Computed values

At the r²SCAN level, an O atom (bonded to 2 In, 1 Ga and 1 Zn; 3.38 Å from the defect) at interstitial H (charge +1; as a hydroxyl; nearest metals In at 2.6 Å, Zn at 2.7 Å, In at 2.8 Å, Zn at 2.9 Å and In at 3.0 Å) in In-Ga-Zn oxide (amorphous, 1:2:1 metal atomic ratio) (remark: such values missed their lab check; a learned potential made the glass) shows a nuclear quadrupole coupling constant C_Q of ¹⁷O of 2.44 MHz and a quadrupolar asymmetry parameter η_Q of 0.80.
At the HSE06 at r2SCAN's lattice level, the hydrogen-boron pair (H(i)–B(Ga)) in gallium arsenide (charge +1, Cs symmetry, local vibrational mode: the highest of 6, mainly a stretch of As-H) (remark: the structure may be metastable in r2SCAN; rough, as the stretch pulls hard on its neighbours) shows an ω_harm (64-site cell, 1 k-point) of 2085 cm⁻¹.
According to ωB97X-D3(BJ), gaseous In(CH3)2(OOH) has a permanent electric dipole moment (μ) of 1.91 D.
According to r²SCAN, V_Zr in a-ZrB2 (mean of the per-site values) (remark: not checked against measurements; a learned potential made the glass; sites were chosen for an easy hop of the host's atom) has a vacancy migration energy by exchange with an adjacent Zr atom of 1.30 eV.